Calculations on Sn6S3Te2Se (Cm) with PET-MAD-S 1.6 (machine-learned potential) yield a heat of formation of -0.36 eV/atom.
Calculations on Rb2NbSeCl5 (I4mm) with DFT (LDA) (remark: doubtful: it includes the strain energy of another functional's geometry) yield a heat of formation of -1.67 eV/atom.
With TM, we obtain for ordered PbS0.4Se0.6 (R-3m) (remark: doubtful: it includes the strain energy of another functional's geometry) a heat of formation of -0.57 eV/atom.
Calculations on MgBi2S6 (C2/m) with MACE-MPA-0 (machine-learned potential) yield a heat of formation of -0.36 eV/atom.